First-principles data

hexagonal RbLaO$_2$ [P6$_3$/mmc] was studied in DFT (r2SCAN), where its effective mass of electrons in the (001) plane equals 0.87 m₀ and its electron effective mass along the c axis equals 0.73 m₀.

Within r2SCAN+U+rVV10, tetragonal Fr$_2$NiCl$_4$ [I4/mmm] is found to have an effective mass of electrons in the (001) plane of 2.3 m₀.

Within DFT (r2SCAN), orthorhombic SrZn$_2$As$_2$ [Pnma] is found to have a b-axis electron effective mass of 0.12 m₀, an electron effective mass along the a axis of 0.85 m₀ and an electron effective mass along the c axis of 0.93 m₀.

Within r2SCAN+rVV10, Cd5TeS4 [R3m] is found to have an effective mass of electrons in the (001) plane of 0.12 m₀ and an electron effective mass along the c axis of 0.15 m₀.

layered perovskite K$_2$La$_2$Ti$_3$O$_{10}$ was studied in DFT (r2SCAN), where its effective mass of electrons in the (001) plane equals 0.46 m₀.

Within r2SCAN+rVV10, borcarite Ca$_4$Mg[B$_4$O$_6$(OH)$_6$](CO$_3$)$_2$ is found to have a b-axis electron effective mass of 1.3 m₀, a m$_e$* at 2° from c of 1.3 m₀ and a conduction-band effective mass 2° off the bc-plane normal of 8.2 m₀.

triclinic C$_{13}$H$_{15}$ClMoO$_3$ [P$\bar{1}$] was studied in r2SCAN+rVV10, where its electron effective mass along a direction 8° from [100] equals 12 m₀ and its m$_e$* at 13° from c equals 26 m₀.

Within r2SCAN+rVV10, C10H14DyN3O10 [No. 2] is found to have an effective mass of electrons at an angle of 2° to the crystallographic b axis of 9.3 m₀.

Within r2SCAN+rVV10, UAc$_2$Rb$_3$Te$_6$ [C2/m] is found to have a b-axis electron effective mass of 0.43 m₀, an electron effective mass along a direction 3° from [100] of 0.45 m₀ and an electron effective mass at 3° from c* of 0.66 m₀.

Within DFT (r2SCAN), tetragonal NaGaGeO$_4$ [I$\bar{4}$] is found to have an effective mass of electrons in the (001) plane of 0.44 m₀ and an electron effective mass along the c axis of 0.40 m₀.

PbHg2O4 [C2/m] was studied in DFT (r2SCAN), where its m$_e$* at 23° from c equals 0.24 m₀, its electron m* at 20° relative to [101] equals 0.33 m₀ and its b-axis electron effective mass equals 0.48 m₀.

Within r2SCAN+rVV10, monoclinic CsAlPo$_2$ [C2/c] is found to have an electron effective mass at 8° from c* of 0.43 m₀, an electron effective mass along a direction 8° from [100] of 0.61 m₀ and a b-axis electron effective mass of 1.4 m₀.